Simulation summary

With LAK on r²SCAN geometries, we obtain for an O atom (bonded to 3 In and 1 Zn at 2.00 to 2.22 Å) in amorphous InGaZnO4 quenched at 270 K/ps (pristine, quenched model 6) (remark: such values missed their lab check; a learned potential made the glass; the sign means little, as η is near 1) a quadrupole coupling C_Q of ¹⁷O of -1.70 MHz.